Calculated properties

rev-vdW-DF2 run on C in-diffusion saddle point at the (110)-oriented Mo surface, 1.8 C atoms/nm², between its most stable site up to 2.15 Å deep and that 2.15 to 4.3 Å deep finished: maximum host-atom displacement = 0.38 Å, elastic energy of the host crystal = 1.85 eV
rev-vdW-DF2 run on O in a subsurface interstitial site of stepped Ir(211), the most weakly bound atom of an adsorbed layer of 9.6 O atoms/nm² (7 per cell), with the others left on the surface, most stable site up to 2.15 Å deep (remark: metastable, as a structure with another adatom moved lies lower) finished: greatest distance moved by a host atom under the combined influence of the cell's O atoms = 0.63 Å, energy cost of the host-lattice distortion caused by all O atoms in the cell together = 3.36 eV